SnH4 on clean Cu(111), coverage 1.14 per nm², reacted: split into SnH2 (on Cu) and 2 × H (on Cu), 2 Sn-H bonds opened; vdW-DF2; shortest bond from adsorbate Sn to surface Cu 2.69 Å